1. amorphous indium zinc oxide with an atomic In:Zn ratio of 2:1, O atom (bonded to 2 In and 2 Zn; 2.84 Å from the defect) at interstitial H (charge +1; as a hydroxyl; nearest metals Zn at 2.4 Å, In at 2.5 Å, In at 2.6 Å, In at 2.7 Å and Zn at 2.8 Å): r²SCAN (remark: not checked against measurements; a learned potential made the glass; without the cell's charged background, about 0.2 eV higher per unit of positive charge; with the core hole its sign may differ) O 1s binding energy shift in the initial-state approximation, relative to the O mean in the pristine film 0.17 eV, initial-state O 1s core-level binding energy shift relative to the same atom in the defect-free structure 0.10 eV
2. amorphous In-Zn oxide (In:Zn = 5:1), O atom (bonded to 3 In and 1 Zn; 2.91 Å from the defect) at an O vacancy holding one H (charge -1; as H on metal; the missing O was bonded to 3 In; nearest metals In at 1.7 Å, In at 2.0 Å, In at 2.3 Å, In at 2.9 Å and Zn at 3.4 Å): r²SCAN (remark: not checked against measurements; a learned potential made the glass; the structure isn't a minimum in HSE06; it may ionize in a larger cell; metals trap two of the electrons, and in HSE06 such forms are almost never as stable as charge +1; without the cell's charged background, about 0.2 eV higher per unit of positive charge; with the core hole its sign may differ) O 1s binding energy shift in the initial-state approximation, relative to the O mean in the pristine film 0.67 eV, initial-state O 1s core-level binding energy shift relative to the same atom in the defect-free structure -0.09 eV
3. amorphous mixed oxide of indium, gallium and zinc in the atomic proportions 1:4:1, O atom (bonded to 2 Ga and 1 Zn; 2.54 Å from the defect) at interstitial H (charge -1; as H on metal; nearest metals Ga at 1.7 Å, Ga at 1.8 Å, Ga at 2.7 Å, Ga at 2.9 Å and Zn at 3.2 Å): r²SCAN (remark: not checked against measurements; a learned potential made the glass; usually not the lowest form at this charge; without the cell's charged background, about 0.2 eV higher per unit of positive charge; with the core hole its sign may differ) O 1s binding energy shift in the initial-state approximation, relative to the O mean in the pristine film -0.24 eV, initial-state O 1s core-level binding energy shift relative to the same atom in the defect-free structure -0.28 eV
4. amorphous mixed oxide of indium, gallium and zinc in the atomic proportions 2:3:1, O atom (bonded to 2 In and 2 Zn; 3.72 Å from the defect) at an O vacancy (charge 0; the missing O was bonded to 1 In and 2 Ga; nearest metals In at 1.6 Å, Ga at 1.8 Å, Ga at 2.1 Å, In at 2.9 Å and In at 3.6 Å): r²SCAN (remark: not checked against measurements; a learned potential made the glass; with the core hole its sign may differ) O 1s binding energy shift in the initial-state approximation, relative to the O mean in the pristine film -0.10 eV, initial-state O 1s core-level binding energy shift relative to the same atom in the defect-free structure -0.04 eV